| Formula | Symmetry | System | Functional | Nearest-neighbour distance d_NN of C (neighbour: S), charge 0 [angstrom] |
|---|---|---|---|---|
| 3R-MoS2 | R3m | interstitial C | HSE06 | 1.63 |